First-principles data

Q: What does DFT (r2SCAN) give for a (110)-oriented surface of InRh2Nb2Sb in No. 122 (8.7 Å film)?
A: The theoretical Eg is 0.00 eV.